Computed values

La3BO3N2 (space group Pnma), O vacancy, site 4c at 0.4 0.25 0.42, in the growth that favours it most by r²SCAN with HSE06 band edges (remark: further charges may be stable) → energy of defect formation with the Fermi level at the gap centre -1.30 eV
Ba3MgNb2O9 (space group P-3m1), O vacancy, site 6i at 0.17 0.83 0.67, in the growth that favours it most by r²SCAN with HSE06 band edges (remark: further charges may be stable) → energy of defect formation with the Fermi level at the gap centre -2.08 eV
thoreaulite (SnTa2O6), substitutional Sb on the Sn site, in the growth limit that most favours this defect by r²SCAN with HSE06 band edges (remark: further charges may be stable) → energy of defect formation with the Fermi level at the gap centre 0.12 eV
Ba3Al4O9 (space group P-1), substitutional La on the Ba site, 2i site, fractional coordinates 0.18, 0.56, 0.15, growth regime where this defect forms most readily by r²SCAN with HSE06 band edges (remark: further charges may be stable) → energy of defect formation with the Fermi level at the gap centre -0.89 eV
Ba4Hf3O10 (space group I4/mmm), K on Ba's site, site 4e at 0 0 0.3, in the growth that favours it most by r²SCAN with HSE06 band edges → energy of defect formation with the Fermi level at the gap centre -0.66 eV
K2NiF4-type Ba2ZrO4, substitutional K on the Ba site, in the growth limit that most favours this defect by r²SCAN with HSE06 band edges → energy of defect formation with the Fermi level at the gap centre -0.39 eV
CdZnO2 (space group Pna2_1), substitutional Pr on the Cd site, in the growth limit that most favours this defect by r²SCAN with HSE06 band edges (remark: further charges may be stable) → energy of defect formation with the Fermi level at the gap centre -0.85 eV
NiAs-type BaO (space group P6_3/mmc), vacancy on the O sublattice, in the growth limit that most favours this defect by r²SCAN with HSE06 band edges (remark: further charges may be stable) → energy of defect formation with the Fermi level at the gap centre -1.28 eV
LaAuO (space group P4/nmm), substitutional N on the O site, in the growth limit that most favours this defect by r²SCAN with HSE06 band edges (remark: further charges may be stable; The perfect crystal gains by a distortion that a defect or a carrier set off in another calculation, so it is probably unstable at 0 K, and these numbers are for the undistorted form) → energy of defect formation with the Fermi level at the gap centre 0.98 eV
OII-HfO2, substitutional Al on the Hf site, in the growth limit that most favours this defect by r²SCAN with HSE06 band edges → energy of defect formation with the Fermi level at the gap centre 1.54 eV
tetragonal KHF2, interstitial K, in the growth limit that most favours this defect by r²SCAN with HSE06 band edges → energy of defect formation with the Fermi level at the gap centre 1.35 eV
Na2Ba2UO2S4 (space group P-1), S on the O site, in the growth limit that most favours this defect by r²SCAN with HSE06 band edges → energy of defect formation with the Fermi level at the gap centre 1.16 eV
PrInO3 (space group Pnma), Tm on Pr's site, in the growth that favours it most by r²SCAN with HSE06 band edges (remark: further charges may be stable) → energy of defect formation with the Fermi level at the gap centre 0.58 eV
ZnInGaO4 (space group R3m), substitutional Mn on the Ga site, in the growth limit that most favours this defect by r²SCAN with HSE06 band edges (remark: further charges may be stable) → energy of defect formation with the Fermi level at the gap centre -0.02 eV
YSnF7 (space group P2_1/c), Sn on the Y site, in the growth limit that most favours this defect by r²SCAN with HSE06 band edges → energy of defect formation with the Fermi level at the gap centre -0.54 eV
Hf3ZrO8 (space group I-42m), substitutional Nb on the Hf site, 2a site (0, 0, 0), most favorable growth conditions for the defect by r²SCAN with HSE06 band edges → energy of defect formation with the Fermi level at the gap centre -0.75 eV
B-Ta2O5 (space group C2/c), Pd on Ta's site, in the growth that favours it most by r²SCAN with HSE06 band edges → energy of defect formation with the Fermi level at the gap centre 2.14 eV
Ca5SeS4 (space group C2/m), Mn on Ca's site, site 4i at 0.4 0 0.6, in the growth that favours it most by r²SCAN with HSE06 band edges → energy of defect formation with the Fermi level at the gap centre 0.46 eV
C10H14Cl2N4O7P2 (space group C2/c), substitutional F on the O site, Wyckoff position 8f (0.16, 0.3, 0.78), chemical potentials set by the host's decomposition products by r²SCAN+rVV10 with HSE06 band edges (remark: further charges may be stable) → energy of defect formation with the Fermi level at the gap centre 1.09 eV
Ba2CaWO6 (space group I4/m), substitutional vanadium on the W site, in the growth limit that most favours this defect by r²SCAN with HSE06 band edges (remark: further charges may be stable) → energy of defect formation with the Fermi level at the gap centre 0.98 eV
SrZnO2 (space group Pnma), substitutional Al on the Zn site, in the growth limit that most favours this defect by r²SCAN with HSE06 band edges (remark: further charges may be stable) → energy of defect formation with the Fermi level at the gap centre -0.32 eV
Y2OS2 (space group P2_1/c), S on the O site, in the growth limit that most favours this defect by r²SCAN with HSE06 band edges → energy of defect formation with the Fermi level at the gap centre 1.58 eV
Ba3SiO5 (space group I4/mcm), substitutional Cl on the O site, Wyckoff position 4c at (0, 0, 0), growth conditions giving the defect its lowest formation energy by r²SCAN with HSE06 band edges (remark: further charges may be stable) → energy of defect formation with the Fermi level at the gap centre 0.51 eV
BaZrO3 (space group I4/mcm), interstitial Ba, in the growth that favours it most by r²SCAN with HSE06 band edges → energy of defect formation with the Fermi level at the gap centre 4.10 eV
beta-V2O5, substitutional Nb on the vanadium site, 2e (0.2, 0.25, 0.4), μi from equilibrium with the host's decomposition phases by r²SCAN+rVV10 with HSE06 band edges → energy of defect formation with the Fermi level at the gap centre 0.60 eV
Ba2LaTaO6 (space group C2/m), substitutional Y on the Ba site, in the growth limit that most favours this defect by r²SCAN with HSE06 band edges (remark: further charges may be stable) → energy of defect formation with the Fermi level at the gap centre 0.78 eV
TiSnO3 (space group P2_1/m), substitutional vanadium on the Ti site, in the growth limit that most favours this defect by r²SCAN+rVV10 with HSE06 band edges (remark: further charges may be stable) → energy of defect formation with the Fermi level at the gap centre 0.18 eV
KMgP3O9 (space group P-6c2), interstitial K, in the growth limit that most favours this defect by r²SCAN with HSE06 band edges (remark: further charges may be stable) → energy of defect formation with the Fermi level at the gap centre 1.11 eV
TiSiO4 (space group F-43m), substitutional Nb on the Ti site, in the growth limit that most favours this defect by r²SCAN with HSE06 band edges (remark: further charges may be stable) → energy of defect formation with the Fermi level at the gap centre -0.04 eV
2H-WS2 (space group P63/mmc), interstitial K, in the growth that favours it most by r²SCAN+rVV10 with HSE06 band edges → energy of defect formation with the Fermi level at the gap centre 2.50 eV
In2GeS4 (space group Pnma), substitutional Mn on the Ge site, in the growth limit that most favours this defect by r²SCAN with HSE06 band edges → energy of defect formation with the Fermi level at the gap centre 0.66 eV
BaW2TeO9 (space group P21), Te on Ba's site, in the growth that favours it most by r²SCAN with HSE06 band edges (remark: further charges may be stable) → energy of defect formation with the Fermi level at the gap centre 0.85 eV